Calculated properties

When SiBr3Cl_ad → SiBr2Cl_ad + Br_ad on the (010) facet of ScSi terminated by both Sc and Si (axis lengths c < a < b) is calculated with rev-vdW-DF2 (remark: it probably has a faster way to split; the saddle is mainly another motion than the bond's breaking), the breaking Si-Br bond distance at the TS is 2.68 Å, the magnitude of the TS imaginary frequency with the slab atoms held fixed is 12 cm-1, the net QTAIM charge on the adsorbate in the transition state is -1.60 e and the E_ZPE(TS) − E_ZPE(IS) is 0.00 eV.